First-principles data

- Si(100)-(2×1), with one F on each dimer atom, etch step F2(g) → F (on a further Si) + F (on the site's own Si and its neighbour Si), with the surface's Si-Si parted (the first reaction of F2 near the Si-O back bond of (*O)(*Si)(*SiF)SiF; O inserted in one of its back bonds), 1.18 nm² cell: r2SCAN+rVV10 difference in zero-point energy between the transition state and the adsorbed state (TS minus adsorbed) -0.01 eV, ΔZPE‡ (separated reactants → TS) 0.01 eV, zero-point energy change upon adsorption prior to reaction 0.02 eV, ZPVE correction to ΔE$_{rxn}$ (product relative to separated reactants) 0.06 eV
- hydroxylated α-quartz SiO$_2$(0001) (9.7 geminal silanols/nm²), etch step (*O)2SiF2 + H2(g) → (*O)SiHF2 + *OH (H2 breaking the Si-O back bond), cell area 1.44 nm²: r2SCAN+rVV10 zero-point energy term ΔZPE in the reaction barrier from the adsorbed state 0.05 eV, zero-point correction to the barrier measured from the separated reactants 0.11 eV, zero-point energy term in the adsorption energy of the pre-reaction complex 0.06 eV, ZPE correction to ΔE$_{rxn}$ (product relative to separated reactants) 0.24 eV